DFT results

We ran rev-vdW-DF2 on the band of the symmetric Si-O stretch of O bonded to two Si (mixed with the Si-C stretch of CH2 bonded to C and Si; the lower in wavenumber of 2 such; one mode per cell) at the reacting site after the step O-H* + O-Si(nPr)Cl2* → (O)2Si(nPr)Cl* + HCl (earlier: Si(nPr)Cl3 binds at O-H and loses Cl as HCl) on amorphous SiO2 with 4.1 OH per nm² (1.5 nm² cell) (remark: not checked against measurements; one small patch, and a learned potential made the glass; the product may have lower forms; less sure, as it couples to atoms that were held) and found that its IIR per cell (E ⊥ surface) is 0.3 km/mol.